DFT results

1. NbRh2Al (P4/mmm), on the lattice of MoRh2Al: r2SCAN average nearest-neighbour interatomic distance 2.592 angstrom, ⟨d⟩ from the Nb site to its 12 NNs 2.785 angstrom
2. In3Ga2B2As7 (R3m): PET-OMAD-S (machine-learned potential) lowest zone-center optical phonon frequency (negative if imaginary) 28.25 cm⁻¹
3. Ti6Ga2C (P4/mmm), +2% uniaxial strain along [001], other dimensions held: r2SCAN lowest zone-center optical phonon frequency (negative if imaginary) 134.7 cm⁻¹
4. ZrSi (Fm-3m): HSEsol electronic density of states near the Fermi level (within about 0.2 eV) 0.195 states/eV per atom, ⟨vF⟩ 5.204 10⁵ m/s
5. Sr3Sc2O6 (I4/mmm): PBEsol electron effective mass m* 1.30 m_0
6. YSi2NbO8 (I-4m2): PET-OMat-S (machine-learned potential) G_VRH 87.54 GPa, aggregate Young's modulus Y (VRH) 228.0 GPa, single-crystal elastic constant C11 351.6 GPa, single-crystal elastic constant C12 55.51 GPa, single-crystal elastic constant C13 127.9 GPa, single-crystal elastic constant C33 438.7 GPa
7. HfAlC2 (P4/mmm), -1.2% uniaxial strain along [001]: SCAN average volume per atom 11 Å³/atom
8. BaAl2S4 (I422): PBEsol single-crystal elastic constant C33 107.4 GPa, single-crystal elastic constant C44 21.41 GPa, Poisson's ratio (Hill) 0.257, longitudinal sound velocity vl (polycrystalline) 4.595 km/s, polycrystalline transverse sound velocity 2.628 km/s, Debye temperature ΘD from the average sound velocity 298.6 K
9. Rh4NiIrAl6 (I4/mmm): r2SCAN average volume per atom 13 Å³/atom
10. CsK2Na2H5 (C2/m): r2SCAN+D3(BJ) electron effective mass m* 0.65 m_0
11. CuIn4AlS8 (P-42m): HSE06 average volume per atom 24 Å³/atom
12. ordered Sc0.875In0.125N (Cmmm): r2SCAN a-axis lattice constant 6.387 angstrom, cell parameter along the b axis 9.045 angstrom, unit cell dimension c 6.389 angstrom, theoretical density 4.873 g/cm³, average nearest-neighbour interatomic distance 2.229 angstrom
13. Mo2VC (P63/mmc): HSE06 theoretical energy band gap 0.0 eV
14. InNbCu4 (F-43m): HSE06 E_f 0.1 eV atom⁻¹
15. CaSn2O5 (C2/c): r2SCAN average volume per atom 14 Å³/atom
16. Na3Cl2Br (P-3m1): HSE06 a-axis lattice constant 4.073 angstrom, unit cell dimension c 9.976 angstrom, theoretical density 2.547 g/cm³, average nearest-neighbour interatomic distance 2.864 angstrom